Formula	Symmetry	System	Functional	Remark	Mean electron effective mass [electron masses]
Tl3InH4S4	P1	-	rVV10	-	0.27
LiYRhP	F-43m	-	TM	-	0.36
Al6GaP3As4	R3m	-	DFT-HSE06	-	0.33
Sc6InYN8	R3m	-	TASK	-	0.39
ordered Sn0.25Ge0.25Si0.5O2	P2/m	-	DFT-PBEsol	-	0.30
Sr3Li2Mg2P4	P-3m1	-	DFT-r2SCAN	-	0.43
Zn2SeTe	P3m1	-	DFT-PBEsol	-	0.09
CsMgSb	P4/nmm	-	DFT-PBEsol	-	0.29
FrCsRb2Pt2H4	Amm2	-	DFT-PBEsol	-	0.41
CaSF6	C2	-	DFT-PBEsol	doubtful	3.29
Ge2As2S5	P-3m1	-	rVV10	-	0.29
Sr2PCl	R-3m	in the Ba2PCl lattice	optB88-vdW	-	0.26
Ba3STe2	I4/mmm	-	DFT-PBEsol	doubtful	0.37
Na2AgAsSe4	I-4	-	DFT-HSE06	-	1.11
Zn4GeSe5	I4	-	vdW-DF2	-	0.29
ordered Al0.5In1.5SSe2	Cm	-	DFT-r2SCAN	-	0.27
CsZnSbBr4Cl2	C2	-	DFT-PBEsol	-	1.03
Li2Ba2BiAs	P-6m2	-	DFT-PBEsol	-	0.34
Mg2HgCd3S3Te3	P31m	-	vdW-DF-C09	-	0.10
Sb2TlO4F	C2/m	-	mTASK	-	0.75
Al3PAs2	P3m1	-	DFT (LDA)	-	0.31
Rb2K3NaF6	C2	-	r²SCAN+D3(BJ)	-	0.55
NaBiTe2	R3m	-	DFT (LDA)	-	0.13
CdMgSSe	Cm	-	DFT-PBEsol	-	0.16
Hg3PbSe4	P-43m	-	DFT-r2SCAN	-	0.39
YLuO4	C2/m	-	DFT-r2SCAN	doubtful	5.35
NaLiAg2Sr2S4	Cm	-	DFT-PBEsol	-	0.21
KHI2	C2/c	-	r²SCAN+rVV10	-	0.50
K2CdO2	I4/mmm	-	mBEEF	-	0.77
ordered Sn0.5Ge0.25Si0.25O2	C2/m	-	mTASK	-	0.28
KBr2Cl	R-3m	-	DFT-HSE06	-	0.86
ordered BeMgSe0.5Te1.5	P-4m2	-	DFT-PBEsol	-	0.29